Simulation summary

Mn2O(PO4) (C2/c)
functional: r2SCAN+U+rVV10
maximum spin polarization of the current over all directions: 0.0 %
max. AM spin splitting: 0.00 eV
average AM spin splitting: 0.000 eV
energy of the lowest non-altermagnetic order relative to the lowest altermagnetic order: -0.4 meV per magnetic atom

Br6 Rb2 Ta1 (I4/mmm, tetragonal)
functional: r2SCAN+rVV10
maximum spin polarization of the current over all directions: 0.0 %
max. AM spin splitting: 0.00 eV
average AM spin splitting: 0.000 eV